DFT results

HCHO(a) → CH2(a) + O(a) on the Mo(110) surface with a preadsorbed chlorine density of 8.9 atoms/nm², 1.12 nm² cell / optB88-vdW//rev-vdW-DF2 (remark: the same calculation in rev-vdW-DF2 missed its lab check on clean surfaces' barriers; the layer rearranges into a higher form than its reference, and a lower one may exist; any barrier to entering the layer is left out) / transition-state energy referenced to the vapor-phase reactant -0.10 eV
reaction Rh(MeCp)(chd)* → Rh(cyclo[CH2CHCHCHCHCH])(MeCp)* + H* on Rh(211) precovered with 1.7 (MeCp) per nm², 1.78 nm² cell, chd: 1,3-cyclohexadiene / optB88-vdW//rev-vdW-DF2 (remark: the same calculation in rev-vdW-DF2 missed its lab check on clean surfaces' barriers; the layer has a lower arrangement that the search missed; the barrier may be too high, as the path starts above the reactants' lowest state; the saddle has no imaginary mode on a rigid slab; DFT didn't follow the whole path) / transition-state energy referenced to the vapor-phase reactant -1.50 eV
SiH3F* → SiH2F* + H* on Co/Si-terminated CoSi2(110) / rev-vdW-DF2 (remark: this method missed its lab check; it probably has a faster way to split; a reactant or product has no intact minimum) / transition-state energy referenced to the vapor-phase reactant 0.12 eV
reaction Ru(EtCp)2* → Ru(cyclo[C(CHCH3)CHCHCHCH])(EtCp)* + H* on Al-terminated RuAl(100) precovered with 6.2 CH3 per nm², 1.61 nm² cell / RPBE//rev-vdW-DF2 / transition-state energy referenced to the vapor-phase reactant 2.96 eV
reaction Ru(dmbd)(CO)3* → Ru(dmbd)(CO)2* + CO* on Ru(10-15) precovered with 1.2 dmbd per nm², 1.69 nm² cell, dmbd: 2,3-dimethylbutadiene / optB88-vdW//rev-vdW-DF2 (remark: the same calculation in rev-vdW-DF2 missed its lab check on clean surfaces' barriers; only an estimate, as no saddle converged) / transition-state energy referenced to the vapor-phase reactant -3.96 eV
CuCl* decomposition into Cu* + Cl* on aluminum-terminated θ-CuAl2(001) with 6.2 C2H5 per nm² already adsorbed, 1.46 nm² cell / rev-vdW-DF2 (remark: this method missed its lab check on clean surfaces' barriers; the layer has a lower arrangement that the search missed; the surface itself rearranges; any barrier to entering the layer is left out) / transition-state energy referenced to the vapor-phase reactant -1.99 eV
the reaction Ir(MeCp)(chd)* → Ir(cyclo[CH2CHCHCHCHCH])(MeCp)* + H* on Ir(211) precovered with 5.5 H per nm², 1.82 nm² cell, chd: 1,3-cyclohexadiene / optB88-vdW//rev-vdW-DF2 (remark: the same calculation in rev-vdW-DF2 missed its lab check on clean surfaces' barriers) / transition-state energy referenced to the vapor-phase reactant -2.86 eV
Si3H8* → SiH3SiHSiH3* + H* step on Si-terminated NiSi2(111) at a CH2CHCH2 precoverage of 5.2 nm⁻², 1.15 nm² cell / r2SCAN+rVV10//rev-vdW-DF2 (remark: the same calculation in rev-vdW-DF2 missed its lab check on clean surfaces' barriers; the layer has a lower arrangement that the search missed; the surface itself rearranges; the layer rearranges into a lower form than its reference; the search may have missed a lower arrangement of the layer; the barrier may be too low, as DFT didn't follow the whole path) / transition-state energy referenced to the vapor-phase reactant 0.78 eV
the reaction SiHBr3* → SiBr3* + H* on Si-terminated ZrSi2(021) (axes c < a < b) / RPBE//rev-vdW-DF2 / transition-state energy referenced to the vapor-phase reactant 0.51 eV
reaction Ti(N(CH3)2)3(Cp)* → Ti(N(CH3)2)2(Cp)* + N(CH3)2* on Si-terminated C54-TiSi2(111) precovered with 13.2 H per nm², 1.82 nm² cell / RPBE//rev-vdW-DF2 (remark: the surface itself rearranges; counts from the reactant's rearranged layer; the top may be too high, as its layer is in a higher form than the reactant's; the search may have missed a lower arrangement of the layer; may include a further rebuilding of the surface) / transition-state energy referenced to the vapor-phase reactant 1.92 eV
the reaction SiCl3OC(CH3)(CHC(CH3)(O))* → acac* + SiCl3* on Sc/Si-terminated ScSi(010) (axes c < a < b), acac: acetylacetonate / RPBE//rev-vdW-DF2 (remark: the path may rise further; it probably has a faster way to split; only an estimate, as no saddle converged) / transition-state energy referenced to the vapor-phase reactant -1.44 eV
decomposition of MoF6* to MoF5* + F* over silicon-terminated tetragonal MoSi2(112) with preadsorbed chlorine (6.5 atoms/nm²), 1.24 nm² cell / optB88-vdW//rev-vdW-DF2 (remark: the same calculation in rev-vdW-DF2 missed its lab check on clean surfaces' barriers; the surface itself rearranges; the layer rearranges into a higher form than its reference, and a lower one may exist; may include a further rebuilding of the surface; any barrier to entering the layer is left out) / transition-state energy referenced to the vapor-phase reactant -0.98 eV
dissociation of adsorbed H2O into OH* and H* on the Ru/Si-terminated (110) surface of CsCl-type RuSi at an O precoverage of 13.4 nm⁻², 0.97 nm² cell / optB88-vdW//rev-vdW-DF2 (remark: the same calculation in rev-vdW-DF2 missed its lab check on clean surfaces' barriers; the layer has a lower arrangement that the search missed; the surface itself rearranges; the layer rearranges into a higher form than its reference, and a lower one may exist; may include a further rebuilding of the surface; any barrier to entering the layer is left out) / transition-state energy referenced to the vapor-phase reactant 0.07 eV
dissociation of adsorbed SiH3N(CH3)2 into adsorbed N(CH3)2 and SiH3 on the Si-terminated (112) surface of tetragonal WSi2 carrying 18.5 W atoms per nm², 1.24 nm² cell / RPBE//rev-vdW-DF2 (remark: the barrier may be too high, as the path starts above the reactants' lowest state; the layer is metastable; further bonds break past the saddle) / transition-state energy referenced to the vapor-phase reactant -1.69 eV
decomposition of surface-bound SiH2Cl2 to surface-bound SiH2Cl and Cl on Si-terminated NbSi2(10-12) bearing an Cl precoverage of 9.1 per nm², 1.53 nm² cell / rev-vdW-DF2 (remark: this method missed its lab check on clean surfaces' barriers; the layer has a lower arrangement that the search missed; the surface itself rearranges; counts from the reactant's rearranged layer; the top may be too high, as its layer is in a higher form than the reactant's; the search may have missed a lower arrangement of the layer; may include a further rebuilding of the surface; any barrier to entering the layer is left out; only an estimate, as no saddle converged) / transition-state energy referenced to the vapor-phase reactant 1.40 eV
H elimination from adsorbed SiH2Cl2 to adsorbed SiHCl2 on Si-terminated IrSi(011) (lattice axes b < a < c) carrying 19.1 Ir/nm², 1.57 nm² cell / r2SCAN+rVV10//rev-vdW-DF2 (remark: the same calculation in rev-vdW-DF2 missed its lab check on clean surfaces' barriers; the saddle is mainly another motion than the bond's breaking) / transition-state energy referenced to the vapor-phase reactant -0.82 eV
SiHCl3(ads) → SiHCl2(ads) + Cl(ads) on iPr-dad-precovered (0.6 nm⁻²) Ni/Si-terminated NiSi(111), 1.54 nm² cell, iPr-dad: 1,4-diisopropyl-1,4-diazabutadiene / r2SCAN+rVV10//rev-vdW-DF2 (remark: the same calculation in rev-vdW-DF2 missed its lab check on clean surfaces' barriers; the path may rise further; any barrier to entering the layer is left out; only an estimate, as no saddle converged) / transition-state energy referenced to the vapor-phase reactant -0.29 eV
reaction SiH3Cl* → SiH2Cl* + H* on Si-terminated PtSi(011) (axes b < a < c) precovered with 4.4 PF3 per nm², 1.58 nm² cell / optB88-vdW//rev-vdW-DF2 (remark: the same calculation in rev-vdW-DF2 missed its lab check on clean surfaces' barriers; the layer has a lower arrangement that the search missed; counts from the reactant's rearranged layer; the search may have missed a lower arrangement of the layer; any barrier to entering the layer is left out) / transition-state energy referenced to the vapor-phase reactant -0.24 eV